First-principles data

Ba₂Co₂Ge₂N [No. 2] was studied in DFT (r2SCAN), where its Bader volume averaged over Ba sites equals 27.2 Å³, its Bader volume averaged over Co sites equals 15.3 Å³, its Bader volume averaged over Ge sites equals 25.7 Å³ and its Bader volume averaged over N sites equals 13.7 Å³.
Within DFT (r2SCAN), SrIrAl [P4/nmm] is found to have a Bader volume averaged over Sr sites of 20.8 Å³, a Bader volume averaged over Ir sites of 40.1 Å³ and a Bader volume averaged over Al sites of 7.0 Å³.